Calculated properties

The (100) face of AgAlO2 (Pna2_1) (slab: large) was studied in the study of adsorption in HSE06 (starting from r2SCAN's structures), where its adsorption energy of N2 by HSE06 equals -0.23 eV.